Calculated properties

Within TPSS, La2 O2 Se1 (P-3m1) (+2% uniaxial deformation along [0001]) is found to have a hole mass (harmonic mean over directions) of 0.896 m_e.
clinopyroxene MgGeO3 (constrained to the MgSiO3 lattice) was studied in optB88-vdW (remark: doubtful), where its hole mass (harmonic mean over directions) equals 2.961 m_e.
Within LAK, Bi1 Na1 O3 (R3c) (relaxed from R3c) is found to have a hole mass (harmonic mean over directions) of 7.260 m_e.
ilmenite-type LiTaO3 (R-3) was studied in LDA, where its hole mass (harmonic mean over directions) equals 1.570 m_e.